Simulation summary

formula & space group & system & theory & remark & result \\
\hline
orthorhombic BF$_{4}$In(1 0 0) surface & Pnma & top layer F (out of BF), then B (out of BF) and 2 F, from the bulk band edges & r²SCAN & - & electron affinity 3.1 eV \\
monoclinic Bi$_{2}$CaO$_{4}$ & C2/c & Vac$_\text{O}$, at (0.1, 0.06, 0.28), Wyckoff 8f & DD-RSH-CAM & further charges may be stable & transition level above valence band (+2/+1) 3.13 eV; transition level below conduction band (+2/+1) 1.45 eV; transition level above valence band (+1/0) 3.19 eV; transition level below conduction band (+1/0) 1.38 eV \\
rhombohedral BaSi$_{2}$Sr$_{2}$Zn$_{2}$ & R$\bar{3}$m & - & r2SCAN+rVV10 & - & nearest neighbours (Zn–Si) 2.48 Å; nearest neighbours (Sr–Si) 3.28 Å; nearest neighbours (Ba–Zn) 3.50 Å \\
monoclinic BaO$_{5}$Si$_{2}$ & C2/c & O$_\text{i}$ & r2SCAN with HSE06 band edges & - & transition level above valence band (-1/-2) 3.27 eV; transition level below conduction band (-1/-2) 3.30 eV \\